CuAu-ordered GaSb0.5As0.5 [P-4m2] / SCAN (remark: doubtful: it includes the strain energy of another functional's geometry) / mixing energy relative to GaSb and GaAs in the F-43m structure: 33.35 meV/atom